Computed values

formula; symmetry; case; method; remark; result
RuPt2CuAl8; P422; substitutional iron on the platinum site (Fe_Pt) (next to 8 Al and 2 Cu), site fraction 1/8; PBEsol; doubtful: the cells may differ in a second way, such as a distortion that only some of them made, so their differences needn't come from the stated change; near-Fermi-level density of states (DOS, window half-width ≈ 0.4 eV) 0.455 states/eV per atom
Ti3WRu4; R-3m; neutral ruthenium-on-titanium antisite defect (Ru_Ti) (site 2 of 2), 32-atom supercell; optB88-vdW; -; near-Fermi-level density of states (DOS, window half-width ≈ 0.4 eV) 0.730 states/eV per atom
Zr5TaGe4; P4/m; neutral native germanium interstitial (Ge_i), 30-atom supercell; HSE06; -; near-Fermi-level density of states (DOS, window half-width ≈ 0.4 eV) 0.390 states/eV per atom
NdAlSi2; P-3m1; -; HSE12; -; "near-Fermi-level density of states (DOS, window half-width ≈ 0.4 eV) 0.244 states/eV per atom; spin polarization around the Fermi energy 2.58 %; largest atomic spin magnetic moment 3.039 μ_B"
V4Mo5; C2/m; neutral molybdenum vacancy (Vac_Mo) (site 2 of 3), 36-atom supercell; HSE06; -; near-Fermi-level density of states (DOS, window half-width ≈ 0.4 eV) 0.608 states/eV per atom
niobium diselenide (NbSe2); P63/mmc; substitutional manganese on the niobium site (Mn_Nb) (site 2 of 2), site fraction 1/12; r²SCAN+rVV10; -; "near-Fermi-level density of states (DOS, window half-width ≈ 0.4 eV) 0.496 states/eV per atom; spin polarization around the Fermi energy -11.98 %; total spin moment m_s of the cell 0.789 μ_B; largest atomic spin magnetic moment 2.720 μ_B"
Sc4RhNi2Zn; R-3m; Ru substituting for Rh, 1 in 4; LDA; -; near-Fermi-level density of states (DOS, window half-width ≈ 0.4 eV) 0.682 states/eV per atom
YbPt2B; P6222; -; PBEsol; doubtful: the average over energy may be far from the value at the Fermi level itself, and can even change the other way; near-Fermi-level density of states (DOS, window half-width ≈ 0.4 eV) 4.072 states/eV per atom
Zr6FeSb2; P-62m; -; HSE12s; -; near-Fermi-level density of states (DOS, window half-width ≈ 0.4 eV) 0.683 states/eV per atom
AlB2-type scandium diboride; -; substitutional phosphorus on the boron site (P_B), site fraction 1/16; PBEsol; -; near-Fermi-level density of states (DOS, window half-width ≈ 0.4 eV) 0.282 states/eV per atom
BaSrGe3; C2/c; substitutional tin on the germanium site (Sn_Ge) (site 2 of 3), site fraction 1/18; r2SCAN; -; near-Fermi-level density of states (DOS, window half-width ≈ 0.4 eV) 0.440 states/eV per atom
D024 TiPd3; -; substitutional gold on the palladium site (Au_Pd) (site 1 of 2), x_Au = 8.33%; MN12-L; -; near-Fermi-level density of states (DOS, window half-width ≈ 0.4 eV) 0.612 states/eV per atom
Ta2WMoS8; P3m1; substitutional antimony on the tantalum site (Sb_Ta) (site 1 of 2), site fraction 1/6; rVV10; -; near-Fermi-level density of states (DOS, window half-width ≈ 0.4 eV) 0.305 states/eV per atom
Ti4Ir7Si6; Im-3m; substitutional vanadium on the titanium site, site fraction 1/8; HSE06; -; "near-Fermi-level density of states (DOS, window half-width ≈ 0.4 eV) 0.297 states/eV per atom; spin polarization around the Fermi energy -1.80 %; total spin moment m_s of the cell 1.869 μ_B; largest atomic spin magnetic moment 2.084 μ_B"
Sc3ZnGa2; P4/mmm; neutral gallium-on-zinc antisite defect (Ga_Zn), 24-atom supercell; r2SCAN; -; near-Fermi-level density of states (DOS, window half-width ≈ 0.4 eV) 0.501 states/eV per atom
Fe4Al3B2; P4/mmm; substitutional tin on the aluminum site (Sn_Al) (next to 2 Al, 4 B and 8 Fe), site fraction 1/12; r2SCAN; -; near-Fermi-level density of states (DOS, window half-width ≈ 0.4 eV) 0.428 states/eV per atom
Ba2CuO3; Immm; As substituting for Cu, 1 in 5; AM05; -; near-Fermi-level density of states (DOS, window half-width ≈ 0.4 eV) 0.112 states/eV per atom
Ca2Zn7In; P-4m2; substitutional nickel on the zinc site (Ni_Zn) (site 3 of 5), x_Ni = 14.3%; HSE06; -; near-Fermi-level density of states (DOS, window half-width ≈ 0.4 eV) 0.415 states/eV per atom
Ti7C2N5; R-3m; -; PBEsol+U; -; near-Fermi-level density of states (DOS, window half-width ≈ 0.4 eV) 0.349 states/eV per atom
MgSc4Cu5; P4/mmm; neutral scandium vacancy (V_Sc) (site 1 of 2), 40-atom supercell; LDA; -; near-Fermi-level density of states (DOS, window half-width ≈ 0.4 eV) 0.756 states/eV per atom
alpha′-Ag3In; -; substitutional zinc on the silver site (Zn_Ag), site fraction 1/24; SOGGA; doubtful; near-Fermi-level density of states (DOS, window half-width ≈ 0.4 eV) 0.295 states/eV per atom
La2InSi2; P4/mbm; neutral Si vacancy, 30-atom cell; r2SCAN; -; near-Fermi-level density of states (DOS, window half-width ≈ 0.4 eV) 0.451 states/eV per atom
Sc2SbTe; R3m; neutral scandium-on-tellurium antisite defect (Sc_Te), 28-atom supercell; PBEsol; -; near-Fermi-level density of states (DOS, window half-width ≈ 0.4 eV) 0.750 states/eV per atom
B20 TcSi; -; -; PBEsol; -; near-Fermi-level density of states (DOS, window half-width ≈ 0.4 eV) 0.680 states/eV per atom